First-principles data

| Formula | Symmetry | Method | Electronic DOS in a window of about ±0.4 eV centered on the Fermi energy [states/eV per atom] | Spin polarization near E_F [%] | Maximum site-projected spin moment [μB] |
|---|---|---|---|---|---|
| Cd6MgMnS4Se4 | P2/m | r²SCAN | 0.066 | 84.30 | 4.426 |